Computed values

Crystal & Symmetry & System & Theory & Result \\
\hline
HfTi2Cr3Ge3 & Pnma, No. 62 & - & DFT (r2SCAN) & largest atomic magnetic moment 2.78 Bohr magnetons; volume magnetization μ_0M 0.00 T; magnitude of the spin polarisation of the Fermi-level density of states 0.00 % \\
CdAlSiAs3 & C2221, No. 20 & light: lamp, lifetime: 1, gap: HSE06, bands: semilocal & AMSET (on r2SCAN's bands) & μ_e in the photovoltaic cell 1893.5 cm²/Vs; μ_p in the cell 196.8 cm²/Vs \\
Ruddlesden-Popper Sr2SnO4 & I4/mmm & - & DFT (r2SCAN) & formation energy -2.64 eV/atom \\
AgCrVSe4 & P4122, No. 91 & - & r2SCAN+rVV10 & net magnetic moment μ 0.59 μ_B/atom \\
Al4GeC2 & R-3m, No. 166 & - & DFT (r2SCAN) & ρ 3.16 g/cm^3; cohesive energy of the solid 4.68 eV/atom; N(E_F) 0.098 per eV per atom \\
ordered Ga1.5Al0.5O3 & P21/m, No. 11 & - & DFT (r2SCAN) & ρ 5.42 g/cm^3; decomposition energy ΔE_d (compound minus competing phases) 4 meV per atom; cohesive energy of the solid 5.30 eV/atom \\
MnFeHfN3 & Cm & - & DFT (r2SCAN) & net magnetic moment μ 0.00 μ_B/atom \\
SrTaCu2As3 & P21/c, No. 14 & - & DFT (r2SCAN) & ρ 6.50 g/cm^3; cohesive energy of the solid 4.30 eV/atom \\